At the r2SCAN level, a (110)-oriented surface of Ta8Nb (I4/mmm, no. 139) (13.9 Å thick layer) shows a DOS near EF (about ±0.2 eV) of 1.280 states/eV per atom.
At the HSE06 level, a (11-20)-oriented surface of KNaCu2Te2 (P-3m1, no. 164) (8.8 Å thick layer) shows an EA of 2.40 eV.